Simulation summary

Crystal  Symmetry  Method  Remark  Surface energy γ [J/m2]
Pt₃InAs(101̄3) surface  P6̄m2  r²SCAN+rVV10  perhaps lowered by a distortion  0.9